Within r2SCAN with the gap of HSE06, with independent particles, Al2Te6Zn3 in C2, no. 5 (gap: HSE06, wavelength: 560, height: 112) is found to have a maximum refractive index over all polarization directions at a wavelength of 560 nm of 3.06.